Calculated properties

the Li-Mg-Ga compound Li4MgGa (P6/mmm) was studied in r2SCAN, where its mean atomic volume equals 17 Å³ per atom.
Within r²SCAN shifted to the HSE06 gap, La3UO6Cl3 (P63/m) is found to have an ordinary index no at 589 nm (E ⊥ c) of 2.13 and a refractive index along the c axis at 589 nm of 2.18.
BaCu2(AsO4)2 (P21/c) was studied in r2SCAN, where its 46 component of the elastic stiffness tensor in Voigt notation equals -0.6 GPa.
Within r2SCAN, SrCu5Zn7 (Imm2) is found to have a mean atomic volume of 15 Å³ per atom.